DFT results

According to r2SCAN, ScHfZr2 (space group P4/mmm) has a length of lattice vector a of 4.537 Å and a lattice parameter c of 4.503 Å.

According to HSE12, a (100) slab of triclinic ScSeS (space group P-1) (14.9 Å thick film) has a conduction band minimum below the vacuum level of 3.32 eV.

At the HSE06 level, a (010) slab of orthorhombic Ni2TaTiSi2 (space group Amm2) (7.9 Å thick film) shows a WF of 4.38 eV.

According to r2SCAN, tetragonal Al8Ni4Co3Mn (space group I4/mmm) has a density of states N(E) averaged over approximately E_F ± 0.4 eV of 0.381 states/eV per atom, a spin polarization P close to the Fermi level of -3.02 % and a highest spin moment of any atom of 3.373 μ_B.